Computed values

| Compound | Space group | System | Method | Result | lab value |
|---|---|---|---|---|---|
| Ag3Sb | Pmm2 | +1.5% shear strain between [001] and [010] | SCAN | average DOS within approximately ±0.2 eV of the Fermi level 0.279 states/eV per atom; average vF 9.654 10⁵ m/s | - |
| tantalum monoboride | Fm-3m, No. 225 | keeping the TaC lattice | optB88-vdW | calculated band-gap energy 0.0 eV | unstrained TaB (Cmcm): band gap = 0 eV (a metal, no gap) |